Simulation summary

[ωB97M-V/SMD//B3LYP-D4] aqueous-phase scission of the tungsten–oxygen bond in WO2(OH)-OWO2OH (a molecular model for WO3) by the F⁻ ion, 4 further explicit waters, etchant at 1 mol/L, a path on which the metal first binds the new group (remark: this method missed its lab check; the metal has fewer neighbors than in many solids, so may react far more easily than its film; the metal may hold too few waters; ωB97M-V's barriers on metals are below measured ones; forms with a further bridge, which can be much lower, were left out): Gibbs energy barrier at 25 °C (largest rise from the reactants or any minimum reached first) = 42.3 kJ/mol, log10 of the Eyring rate per bond in s⁻¹ (25 °C, 1 mol/L of etchant) = 5.4
[HSE06 + one-dimensional multiphonon theory] cubic Sc2O3 (space group Ia-3), vacancy of Sc, on the Sc site with 6 O neighbours at a mean 2.12 Å, net spin 0 μB at charge -1 and 1 μB at charge -2, in a metastable form at charge -2 (remark: one charge is never the lowest (negative U); a lower electronic state was found; the carrier changes its orbital on the way; one vibration describes it poorly; from an extrapolated curve; such values missed their lab check badly, and real capture can be far faster): direct multiphonon capture cross-section at 300 K (electron capture at charge -1) = 5.7e-20 cm², direct multiphonon capture cross-section at 150 K (electron capture at charge -1) = 1.4e-20 cm², direct multiphonon capture cross-section at 450 K (electron capture at charge -1) = 1.1e-19 cm², direct multiphonon capture coefficient at 300 K (electron capture at charge -1) = 6.5e-13 cm³/s, activation energy of the capture cross-section near 300 K (electron capture at charge -1) = 0.05 eV
[rev-vdW-DF2] cleavage of one Al–Cl bond in adsorbed Al(CH3CH(CH2)CH3)Cl2 to give adsorbed Al(CH3CH(CH2)CH3)Cl and Cl on Al-terminated Ni2Al3(10-11) (remark: this method missed its lab check): activation barrier from the adsorbed reactant = 0.39 eV, energy of the transition state relative to the gas-phase reactant = -2.11 eV
[HSE06 on r²SCAN geometries] amorphous In-Ga-Zn oxide (In:Ga:Zn = 1:4:1), O atom (neighbours Ga at 1.88 Å (which has 4 O), Ga at 1.95 Å (5 O), Ga at 1.95 Å (4 O); 3.85 Å from the defect) at an O vacancy (charge 0; the missing O was bonded to 2 Ga and 1 Zn; nearest metals Ga at 1.5 Å, Ga at 1.6 Å, Zn at 2.7 Å, Ga at 3.0 Å and Ga at 3.5 Å) (remark: such values missed their lab check; a learned potential made the glass): quadrupole coupling C_Q of ¹⁷O = 5.78 MHz, field-gradient asymmetry η = 0.38